We ran hybrid DFT (HSE06) on the Cd-Mn pair (Cd$_\text{Ga}$–Mn$_\text{Ga}$) in wurtzite GaN (No. 186) (charge -1, spin 2, about Cs symmetry, nucleus: Ga with 4 N at 1.95 Å, 3.18 Å from the atom with the most spin, mean of 2 alike) (remark: the sign means little, as η is near 1) and found that its nuclear quadrupole coupling constant (NQCC) of gallium-69 is -1.53 MHz and its η$_Q$ is 0.90.